According to DFT (PBEsol), tetragonal CuMg14MnO16 (P4/mmm, #123) has a lattice constant a of 8.464 Å, a lattice constant c of 4.197 Å, a density of 3.947 g/cm³, a mean distance to the nearest neighbour of 2.083 Å, a shortest distance from Mn to its first shell of neighbours of 2.099 Å and a longest distance from Mn to its first shell of neighbours of 2.102 Å.

According to DFT (PBEsol), orthorhombic HfO8Zr3 (Amm2, #38) ((001) in-plane biaxial strain of +3%) has a lattice constant a of 3.686 Å, a lattice constant b of 7.369 Å, a lattice constant c of 10.22 Å, a density of 6.940 g/cm³, a mean distance to the nearest neighbour of 2.098 Å and a shortest distance from O to its first shell of neighbours of 2.088 Å.

According to DFT (PBE), trigonal LaO3Sc (P3m1, #156) has a lattice constant a of 3.712 Å, a lattice constant c of 5.955 Å, a density of 5.419 g/cm³ and a mean distance to the nearest neighbour of 2.194 Å. In experiments on LaO3Sc (perovskite, Pnma), the density is 5.786 g/cm³ (from unit-cell volume).

At the r²SCAN+D3(BJ) level, Pt4S3Se5 (P3m1) (-2.4% biaxial strain in the (0001) plane) shows a lattice constant a of 3.569 Å, a lattice constant c of 21.99 Å, a density of 8.701 g/cm³, a mean distance to the nearest neighbour of 2.446 Å, a shortest distance from Se to its first shell of neighbours of 2.476 Å and a longest distance from Se to its first shell of neighbours of 2.486 Å.

According to DFT (PBEsol), rhombohedral As2GaIn4P3 (R3m, #160) has a lattice constant a of 4.156 Å, a lattice constant c of 51.03 Å, a density of 5.037 g/cm³, a mean distance to the nearest neighbour of 2.522 Å, a shortest distance from As to its first shell of neighbours of 2.448 Å and a longest distance from As to its first shell of neighbours of 2.625 Å.

According to DFT (PBE), orthorhombic Cr6Sb6Tm (Cmcm, #63) has a lattice constant a of 8.805 Å, a lattice constant b of 19.48 Å and a lattice constant c of 5.617 Å.

At the DFT (PBEsol) level, gamma-AlTi (P = 9 GPa) shows a lattice constant a of 2.736 Å, a lattice constant c of 3.943 Å, a density of 4.210 g/cm³, a mean distance to the nearest neighbour of 2.736 Å, a shortest distance from Ti to its first shell of neighbours of 2.736 Å and a longest distance from Ti to its first shell of neighbours of 2.762 Å. In experiments on AlTi (L1_0, P4/mmm) at ambient pressure, the density is 3.89 g/cm³. In experiments on AlTi (tetragonal P4/mmm), a = 2.831, c = 4.067 Å (phase in multiphase Ta-doped Ti-Al alloy, XRD Rietveld refinement).

According to DFT (PBEsol), trigonal Sb4SeTe (P-3m1, #164) (+0.75% strain applied along the [0001] axis) has a lattice constant a of 4.154 Å, a lattice constant c of 23.13 Å, a density of 6.662 g/cm³, a mean distance to the nearest neighbour of 2.930 Å, a shortest distance from Se to its first shell of neighbours of 2.909 Å and a longest distance from Se to its first shell of neighbours of 3.161 Å.